At the HSE06 level, a C$_\text{i}$-N$_\text{i}$ pair in 4H-SiC (P6$_{3}$mc, hexagonal) (4H polytype, charge 0, spin 1/2, about C1 symmetry, nucleus: C with 1 N at 1.43 Å, 1 C at 1.50 Å and 2 Si at 1.84 to 1.85 Å, 1.5 Å from the atom with the most spin) (remark: this charge is never the stable one) shows a smallest-magnitude principal value of the ¹³C hyperfine tensor of -7.21 MHz, a principal ¹³C hyperfine coupling constant of intermediate magnitude of -22.5 MHz, a principal ¹³C hyperfine coupling constant of largest magnitude of -24.8 MHz and a core spin-polarisation contribution to the ¹³C Fermi contact term of -3.45 MHz.